Formula & Symmetry & System & Functional & Result \\
\hline
La₂MgRu₂ & C2/c, monoclinic & (100) facet & r2SCAN & work function 2.65 eV \\
BaRh₂B₂ & I4/mmm, tetragonal & - & the RPA on formation and cohesion (on r²SCAN's orbitals) & formation energy by the RPA -0.48 eV per atom; cohesive energy by the RPA 5.34 eV per atom \\
PtCdSi & P4/nmm, tetragonal & - & r2SCAN & formation energy -0.47 eV/atom \\
Hf4SiC2 & Cmcm & (131) surface & r²SCAN+rVV10 & surface energy 2.47 J/m2 \\
TiMn₈Ni₉Al₁₈ & C2/m, monoclinic & - & r2SCAN & formation energy -0.49 eV/atom \\
ErFe₃Co₂ & P6/mmm, hexagonal & - & r2SCAN & bulk modulus 142 GPa \\
NaTbO₂ & R3̄m, rhombohedral & (0001) facet & r2SCAN & surface energy 0.88 J/m2 \\
Hg₂CdSe₂S & Cm, monoclinic & - & r²SCAN+rVV10 & density 7.05 g/cm³; energy above competing phases 45 meV/atom; cohesive energy 2.27 eV/atom \\
CaSnGeO₅ & P1̄, triclinic & - & HSE06 & calculated band gap 4.53 eV \\
BiAsSe₃ & Pnma, orthorhombic & - & HSE06+D3 & calculated band gap 1.06 eV \\
Ag₃SbS₄ & Pmn2₁, orthorhombic & point defect Vac_Ag[0] & r2SCAN & change of the net moment by a vacancy 0.00 μB \\
Gd₂MoO₆ & I4₁/acd, tetragonal & - & r²SCAN+U & volume 13.4 Å³/atom \\